Calculated properties

rhombohedral PuO (space group R-3m), +1.6% uniaxial strain along [1-100] by MACE-MPA-0 (machine-learned potential) (remark: doubtful) -> energy relative to the unstrained cell 1.860 meV/atom, uniaxial stress, positive in tension 2.476 GPa
hexagonal PbPd2 (space group P63/mmc), -1% biaxial strain in the (0001) plane by SevenNet-l3i5 (machine-learned potential) -> energy relative to the unstrained cell 2.401 meV/atom, mean in-plane stress, positive in tension -2.119 GPa
monoclinic Al4Pd2CaSrSi2 (space group C2), +1.2% biaxial strain in the (100) plane by PET-OMat-S (machine-learned potential) -> energy relative to the unstrained cell 2.458 meV/atom, mean in-plane stress, positive in tension 1.702 GPa
chalcopyrite cadmium tin phosphide (space group I-42d), +2% biaxial strain in the (100) plane, other dimensions held by PET-OMat-S (machine-learned potential) -> energy relative to the unstrained cell 7.653 meV/atom, mean in-plane stress, positive in tension 2.203 GPa